## Ir on Ta's site in amorphous Ni50Ta50, mean over sites
DFT-r2SCAN results
remark: this method missed its lab check; a learned potential made the glass; only 2 sites gave a value; sites were chosen for an easy hop of the host's atom
activation energy of the vacancy hop relative to Ta's own (barrier difference less binding): 1.19 eV